Calculations on Cr3Mo5 [Im-3m] with DFT (PBEsol) yield a density of states within about 0.2 eV of the Fermi level of 0.673 states/eV per atom, a shear modulus (Hill average) of 119.2 GPa, a Young's modulus (Hill average) of 312.7 GPa, an elastic constant C11 of 491.9 GPa, an elastic constant C12 of 168.4 GPa and an elastic constant C44 of 97.05 GPa.

Calculations on MgCoNi2B [P4/mmm] with HSE06 hybrid DFT yield a density of states within about 0.2 eV of the Fermi level of 0.141 states/eV per atom, a shear modulus (Hill average) of 86.69 GPa, a Young's modulus (Hill average) of 222.9 GPa, an elastic constant C11 of 368.1 GPa, an elastic constant C12 of 63.30 GPa and an elastic constant C13 of 77.73 GPa.

Calculations on SnIn2GeP4 [Fmm2] (ε_biax = -1.5% in the (001) plane) with DFT-LDA yield a density of states within about 0.2 eV of the Fermi level of 0.134 states/eV per atom.

Calculations on MgPt4PdSb [P4/mmm] with r2SCAN meta-GGA yield a density of states within about 0.2 eV of the Fermi level of 0.350 states/eV per atom.